Simulation summary

| Crystal | Case | Method | Remark | Result |
|---|---|---|---|---|
| amorphous SiO₂ film surface with an areal OH density of 4.1/nm² | reaction O-H* + MoO2Cl2 → O-MoO2Cl* + HCl at a full inhibitor layer of tris(dimethylamino)(methyl)silane (bound by SiMe(NMe2)3 + H* → SiC5H15N2* + C2H7N; 1.4 per nm²), less one molecule per cell,, 1.45 nm² supercell, gas pressure 10 Pa | transition-state theory on HSE06-D3(BJ)//r2SCAN+rVV10 | not checked against measurements; one patch of a glass that a learned potential made; the slab has a lower form; with estimated vibrations | Arrhenius activation energy for reaction from the adsorbed state (400 °C) 0.77 eV; log10 of the rate constant from the adsorbed state in s⁻¹ at 400 °C 7.5; lg(k_rev/s⁻¹), T = 400 °C 8.7; Ea,des of the gaseous product at 400 °C (Arrhenius) 0.52 eV; log10(k_des/s⁻¹) of the gaseous product at 400 °C 12.1; log10 of the reaction probability per surface collision at 400 °C -3.6 |
| amorphous Si₃N₄ with surface densities of 4.3 NH₂ and 4.3 NH per nm² | reaction [C2H4S2]H* + MoCl5 → [C2H4S2]MoCl4* + HCl at a full inhibitor layer of 1,2-ethanedithiol (bound by ethanedithiol + NH2* → C2H5S2* + NH3; 3.4 per nm²), less one molecule per cell,, 1.16 nm² supercell, gas pressure 10 Pa | transition-state theory on rev-vdW-DF2//r2SCAN+rVV10 | not checked against measurements; its edge-sharing tetrahedra may be unusually reactive; one patch of a glass that a learned potential made; the reference layer relaxed to a lower form; the slab has a lower form; with estimated vibrations | Arrhenius activation energy for reaction from the adsorbed state (400 °C) 0.68 eV; log10 of the rate constant from the adsorbed state in s⁻¹ at 400 °C 8.1; lg(k_rev/s⁻¹), T = 400 °C 10.1; log10 of the reaction probability per surface collision at 400 °C -1.0 |